Simulation summary

| formula | symmetry | system | theory | remark | density of states within about 0.4 eV of the Fermi level [states/eV per atom] |
|---|---|---|---|---|---|
| RhPd<sub>3</sub>Te<sub>6</sub> | R3 | Ni<sub>Pd</sub> center (site 2 of 3), 1 in every 12 substituted | DFT (r2SCAN) | doubtful | 0.469 |
| RhCu | I4<sub>1</sub>/amd | Rh<sub>Cu</sub><sup>×</sup> center, periodic cell with 32 atoms | BEEF-vdW | - | 1.185 |